Simulation summary

monoclinic LaRhGa11 (space group C2/m) by DFT-r2SCAN -> occupation n_5d per La atom 2.1, occupied La 5d band centre relative to EF -2.62 eV, occupation n_4f per La atom 0.2, occupied La 4f band centre relative to EF -1.20 eV, occupation n_4d per Rh atom 8.4, occupied Rh 4d band centre relative to EF -2.98 eV
monoclinic Zn2PdCl8 (space group C2/m) by r2SCAN+rVV10 shifted to the HSE06 gap -> refractive index in the long-wavelength limit 2.45, electronic dielectric constant 5.98, refractive index at a wavelength of 589 nm 3.63, long-wavelength birefringence 0.396, Δn at 589 nm 1.262, direct absorption onset at α = 1 μm⁻¹ 2.18 eV
hexagonal Ti2SiN (space group P6_3/mmc) by DFT-r2SCAN -> imaginary part of the interband dielectric function at 0.5 eV 42, imaginary part of the interband dielectric function at 0.75 eV 35, imaginary part of the interband dielectric function at 1 eV 31, imaginary part of the interband dielectric function at 1.25 eV 38, imaginary part of the interband dielectric function at 1.5 eV 20, imaginary part of the interband dielectric function at 2 eV 17
orthorhombic Ba3Rh2In3 (space group Cmcm) by DFT-r2SCAN -> real dielectric function ε1(633 nm) -4.1, Im(ε) at 633 nm 16
tetragonal Mn2Co2Pd2GaAl (space group P-4m2) by DFT-r2SCAN -> logarithmic volume derivative of the magnetic moment 0.49, bulk modulus (K) 157 GPa
Sr3Mg2In3 (space group Immm) by DFT-r2SCAN -> abs. cross section per particle volume (small sphere in water, 400–700 nm) 20 μm²/μm³, abs. cross section per particle volume (small sphere in water, 700–1350 nm) 5.7 μm²/μm³
orthorhombic Fe2CoSn3 (space group Cmmm) by DFT-r2SCAN -> V/N 18 Å^3/atom
AgAlSnSe4 (space group Imma) by DFT-r2SCAN -> dE_g/dP 24.7 meV/GPa, theoretical band gap volume deformation potential -1.59 eV, theoretical volume deformation potential of the minimum direct band gap -1.57 eV, bulk modulus (K) 64.3 GPa
orthorhombic Ag7Zn5Sn (space group Imm2), 119Sn Mössbauer spectrum by DFT-r2SCAN -> Sn Mössbauer isomer shift with respect to CaSnO3 or SnO2 2.83 mm/s, Sn Mössbauer ΔEQ -0.40 mm/s, electric field gradient Vzz at Sn 4.61 ×10²¹ V/m², electric field gradient asymmetry η at the tin nucleus 0.52
cubic Na6FeBr6Cl2 (space group Fm-3m) by DFT-HSE06 -> theoretical direct band gap 3.89 eV
Y5CuAl4 (space group P4/mmm) by DFT-r2SCAN -> nearest-neighbour Y–Cu distance 3.03 Å, nearest-neighbour Y–Al distance 3.11 Å
monoclinic Ba2MgIn2P4 (space group C2/m) by r2SCAN+rVV10 -> dE_g/dP -8.0 meV/GPa, theoretical band gap volume deformation potential 0.40 eV, theoretical volume deformation potential of the minimum direct band gap 1.59 eV, bulk modulus (K) 50.3 GPa
rhombohedral NbPo2 (space group R3m) by r2SCAN+rVV10 -> magnitude of the Nb spin magnetic moment with spin-orbit coupling 0.68 Bohr magnetons, net spin moment with SOC 0.89 μB per formula unit
monoclinic RbBi2F8 (space group C2/m) by DFT-r2SCAN -> theoretical band gap in the presence of spin-orbit coupling 0.00 eV
tetragonal Y5MgRh4 (space group P4/mmm) by DFT-r2SCAN -> elastic stiffness constant C11 133 GPa, elastic stiffness constant C12 85.8 GPa, elastic stiffness constant C13 58.9 GPa, elastic stiffness constant C33 90.6 GPa, elastic stiffness constant C44 35.4 GPa, elastic stiffness constant C66 32.7 GPa
hexagonal Ta12P7 (space group P-6) by DFT-r2SCAN -> nearest-neighbour Ta–P distance 2.49 Å
hexagonal Ba(OH)Br (barium hydroxide bromide) (space group P6_3mc) by DFT-r2SCAN -> enthalpy of formation -2.2 eV per atom
orthorhombic Cs2MnAuS4 (space group Amm2) by r2SCAN+rVV10 -> theoretical direct band gap 1.63 eV, theoretical band gap in the presence of spin-orbit coupling 1.58 eV
Zn2Sn3O8 (space group C2/m) by r2SCAN shifted to the HSE06 gap -> refractive index in the long-wavelength limit 1.92, electronic dielectric constant 3.69, refractive index at a wavelength of 589 nm 1.96, long-wavelength birefringence 0.076, Δn at 589 nm 0.071, constringence 26
hexagonal SrGaSn (space group P6_3/mmc) by DFT-r2SCAN -> real dielectric function ε1(633 nm) 10, Im(ε) at 633 nm 22
monoclinic Th(C2O4)2·4H2O (space group C2/c) by r2SCAN+rVV10 -> hole effective mass along [101] 2.7 mₑ
monoclinic Cs2Ac2NpSe6 (space group C2/m) by r2SCAN+rVV10 -> electric field gradient Vzz at Cs -8.33 ×10²¹ V/m², electric field gradient asymmetry η at the cesium nucleus 0.21, magnitude of CQ(Cs) 0.691 MHz, highest nuclear quadrupole resonance frequency of cesium 0.147 MHz, electric field gradient Vzz at Ac 14.7 ×10²¹ V/m², electric field gradient asymmetry η at the actinium nucleus 0.03
hexagonal MgPdP (space group P-62m) by DFT-r2SCAN -> wavelength at the reflectance minimum 640 nm, reflectivity at the dip wavelength 21 %
orthorhombic Y5Ag2In4 (space group Pbam) by DFT-r2SCAN -> occupation n_5p per In atom 2.4, occupied In 5p band centre relative to EF -2.09 eV